DFT results

Interstitial N diffusion in monoclinic zirconium dioxide (charge state +3) was studied in DFT (r2SCAN) (remark: this method missed its lab check), where its diffusion barrier in the (1 0 0) plane equals 1.85 eV. Within r2SCAN with HSE06 band edges, interstitial O in tuite (tricalcium phosphate) (remark: further charges may be stable) is found to have a number of unpaired electrons (q = +1) of 1, a number of unpaired electrons (q = 0) of 0.00 and a number of unpaired electrons (q = -2) of 0.00. Within hybrid DFT (HSE06), substitutional Eu on the Na site in Na2PbI4 (Cmmm) is found to have a (+1/-1) defect level above the top of the valence band of 2.99 eV, a (+1/-1) defect level below the bottom of the conduction band of 0.58 eV, a (-1/-2) defect level above the top of the valence band of 3.34 eV and a (-1/-2) defect level below the bottom of the conduction band of 0.22 eV. Within hybrid DFT (HSE06), Bi2Sn2Te5 (P-3m1) is found to have a calculated 1L band gap of 0.82 eV. The (001) facet of Sc5Se6 (C2/m) (terminated by half a layer of Sc, with 3 Se beneath) was studied in DFT (r2SCAN), where its γ_surf equals 0.96 J/m^2. Within hybrid DFT (HSE06), substitutional Li on the Ga site in wurtzite gallium nitride is found to have a (+1/0) defect level above the top of the valence band of 0.05 eV, a (+1/0) defect level below the bottom of the conduction band of 3.15 eV, a (0/-1) defect level above the top of the valence band of 0.59 eV, a (0/-1) defect level below the bottom of the conduction band of 2.61 eV, a (-1/-2) defect level above the top of the valence band of 1.17 eV and a (-1/-2) defect level below the bottom of the conduction band of 2.03 eV. In the lab, GaN (P63mc) shows a defect level above the valence band of 0.75 eV (for Li, acceptor, approximate, from broad PL band assuming conduction band to acceptor recombination, photoluminescence). In the lab, GaN (wurtzite, P63mc) shows a defect level above the valence band of 0.75 eV (for Li, acceptor, Ga site). Within DFT (r2SCAN), the (001) surface of Sc7GeS5 (Cmcm) (ending in half a plane of S over Sc, S and Sc) is found to have a vacuum work function of 3.53 eV. A dilute Au solute in Ti2GeSi (P21/m) was studied in DFT (r2SCAN) (remark: it replaces Ge; with a chemical potential of 0.0 eV for the replaced atom), where its solution energy E_sol (elemental solute reference) equals 0.99 eV. A neutral O monovacancy in fluorite-type thoria (charge state 0) was studied in RPA+ on r2SCAN's orbitals (remark: this method missed its lab check), where its E_f (μ = 1/2 E(O2), free molecule) equals 7.21 eV. Within hybrid DFT (HSE06), the (010) facet of indium vanadate-V (terminated by 2 O, with In beneath, from the bulk band edges) is found to have a conduction band minimum below the vacuum level of 4.67 eV. Within hybrid DFT (HSE06), the (001) surface of K2SrCu(NO2)6 (Fmmm) (ending in N over 2 O, from the bulk band edges) is found to have an IP of 6.48 eV. Within r2SCAN+rVV10 with HSE06 band edges, CdZn3Se4 (P-4m2) is found to have a p-type doping limit above the VBM of -0.42 eV and an n-type doping limit below the CBM of -0.19 eV.